hexagonal Mg6In2Ga (P-62m), neutral Ga self-interstitial (Ga_i), 27-atom simulation cell by vdW-DF-cx → electronic DOS in a window of about ±0.4 eV centered on the Fermi energy 0.327 states/eV per atom
tetragonal LaCoGe3 (I4mm), Ga atom occupying a Ge lattice site (Ga_Ge) (5-fold site), substitution level 1/15 by HSEsol → electronic DOS in a window of about ±0.4 eV centered on the Fermi energy 0.263 states/eV per atom
tetragonal La2Ir4Sn3Ge (P-4m2), neutral interstitial H (H_i), 30-atom simulation cell by r2SCAN meta-GGA → electronic DOS in a window of about ±0.4 eV centered on the Fermi energy 0.466 states/eV per atom
hexagonal MoMnGaC (P63mc) by DFT (PBEsol) → electronic DOS in a window of about ±0.4 eV centered on the Fermi energy 0.527 states/eV per atom, electron spin polarization in an energy window around E_F -27.22 %, largest local spin magnetic moment μ_spin 1.722 μB
Ba4Rh2AuZn (P-6m2), neutral Zn-on-Au antisite, 32-atom cell by DFT (PBEsol) → electronic DOS in a window of about ±0.4 eV centered on the Fermi energy 0.774 states/eV per atom
rhombohedral Zn (R-3m), substitutional Cd impurity (Cd_Zn) (site 1 of 2), 3.7% Cd-doped by HSE06 hybrid DFT (remark: doubtful: the result may owe much to the strain of another method's geometry) → electronic DOS in a window of about ±0.4 eV centered on the Fermi energy 0.184 states/eV per atom
tetragonal La5Au (P4/mmm), Ca atom occupying a La lattice site (Ca_La) (next to 12 La), substitution level 1/20 by r2SCAN meta-GGA → electronic DOS in a window of about ±0.4 eV centered on the Fermi energy 1.267 states/eV per atom
Zr3Pt5 (P4/mmm), Ti substituting for Zr (14-fold site), 1 in 12 by HISS → electronic DOS in a window of about ±0.4 eV centered on the Fermi energy 0.328 states/eV per atom
tetragonal Ni10PbSiAs2 (I4/mmm) by HSE06 hybrid DFT → electronic DOS in a window of about ±0.4 eV centered on the Fermi energy 0.391 states/eV per atom
trigonal Pt2Ag (P3) by HISS → electronic DOS in a window of about ±0.4 eV centered on the Fermi energy 0.498 states/eV per atom
1T-SiTe2 (P-3m1), Ag substituting for Si, 1 in 9 by vdW-DF-C09 → electronic DOS in a window of about ±0.4 eV centered on the Fermi energy 0.418 states/eV per atom
cubic NiHg4 (Im-3m), neutral Hg-on-Ni antisite defect (Hg_Ni), 25-atom simulation cell by r2SCAN meta-GGA → electronic DOS in a window of about ±0.4 eV centered on the Fermi energy 0.286 states/eV per atom
tetragonal In9GaSn2 (P4/mmm), neutral Ga self-interstitial (Ga_i), 24-atom simulation cell by HSE06 hybrid DFT (remark: doubtful: a label or description may not fit the structure that was computed) → electronic DOS in a window of about ±0.4 eV centered on the Fermi energy 0.401 states/eV per atom
HfZrS3Te (P-3m1), Cl substituting for S (site 3 of 3), 1 in 18 by r²SCAN+D3(BJ) → electronic DOS in a window of about ±0.4 eV centered on the Fermi energy 0.274 states/eV per atom
tetragonal Sr3Ca4Zn (P4/mmm), neutral Ca-on-Sr antisite defect (Ca_Sr) (site 1 of 2), 32-atom simulation cell by r²SCAN+D3(BJ)-ATM → electronic DOS in a window of about ±0.4 eV centered on the Fermi energy 1.083 states/eV per atom
hexagonal NbSe2 (P63/mmc), Sb atom occupying a Nb lattice site (Sb_Nb) (site 1 of 2), substitution level 1/12 by HSE06+D3(BJ) → electronic DOS in a window of about ±0.4 eV centered on the Fermi energy 0.466 states/eV per atom
monoclinic YSc5S6 (C2/m) by DFT-LDA → electronic DOS in a window of about ±0.4 eV centered on the Fermi energy 0.547 states/eV per atom
tetragonal TaSiTe (P4/nmm), I atom occupying a Te lattice site (I_Te), substitution level 1/8 by N12 → electronic DOS in a window of about ±0.4 eV centered on the Fermi energy 0.475 states/eV per atom
ZrVAg (P4/nmm) by r²SCAN-L → electronic DOS in a window of about ±0.4 eV centered on the Fermi energy 0.921 states/eV per atom
tetragonal Co6HfZr2Si6 (I4/mmm), Bi atom occupying a Si lattice site (Bi_Si) (site 1 of 3), 8.33% Bi-doped by HSE06 hybrid DFT → electronic DOS in a window of about ±0.4 eV centered on the Fermi energy 0.299 states/eV per atom
tetragonal Ni6GeTe2 (I4mm), P atom occupying a Te lattice site (P_Te) (8-fold site), substitution level 1/8 by r²SCAN+SOC → electronic DOS in a window of about ±0.4 eV centered on the Fermi energy 0.590 states/eV per atom
tetragonal Mg3Zn2Sn (P4/mmm), neutral Zn monovacancy (V_Zn), 54-atom simulation cell by HSE06 hybrid DFT (remark: doubtful) → electronic DOS in a window of about ±0.4 eV centered on the Fermi energy 0.284 states/eV per atom
trigonal Ir2RhGa6 (P-3m1) by DFT-LDA → electronic DOS in a window of about ±0.4 eV centered on the Fermi energy 0.423 states/eV per atom
monoclinic LaZr2CrN4 (P21/m), P atom occupying a N lattice site (P_N) (next to 1 Cr), substitution level 1/16 by vdW-DF-cx → electronic DOS in a window of about ±0.4 eV centered on the Fermi energy 0.498 states/eV per atom, electron spin polarization in an energy window around E_F 1.96 %, M_tot per cell 2.07 μB, largest local spin magnetic moment μ_spin 1.321 μB
γ-TiCu (P4/nmm) by DFT (PBEsol) → electronic DOS in a window of about ±0.4 eV centered on the Fermi energy 0.600 states/eV per atom
B2 RuAl, Gd atom occupying a Ru lattice site (Gd_Ru), 6.25% Gd-doped by DFT (PBEsol) → electronic DOS in a window of about ±0.4 eV centered on the Fermi energy 0.706 states/eV per atom, electron spin polarization in an energy window around E_F -0.12 %, M_tot per cell 6.989 μB, largest local spin magnetic moment μ_spin 6.946 μB
Au16CdCu11Zn4 (C2/m) by r2SCAN meta-GGA (remark: doubtful) → electronic DOS in a window of about ±0.4 eV centered on the Fermi energy 0.297 states/eV per atom
rhombohedral MnGa (R-3m) by HSE12s → electronic DOS in a window of about ±0.4 eV centered on the Fermi energy 0.425 states/eV per atom, electron spin polarization in an energy window around E_F -29.49 %, largest local spin magnetic moment μ_spin 4.009 μB
CaNb2Ir2 (I4/mmm), Sc substituting for Nb, 1 in 10 by DFT (PBEsol) → electronic DOS in a window of about ±0.4 eV centered on the Fermi energy 0.504 states/eV per atom
tetragonal Pt3Ag5 (P4/mmm), Cd atom occupying an Ag lattice site (Cd_Ag) (site 2 of 3), substitution level 1/20 by HSE06 hybrid DFT (remark: doubtful) → electronic DOS in a window of about ±0.4 eV centered on the Fermi energy 0.518 states/eV per atom
tetragonal VWCr2 (P4/mmm) by HSE06 hybrid DFT → electronic DOS in a window of about ±0.4 eV centered on the Fermi energy 0.487 states/eV per atom
PtNi3Si2 (P4mm) by v2-sregTM → electronic DOS in a window of about ±0.4 eV centered on the Fermi energy 0.241 states/eV per atom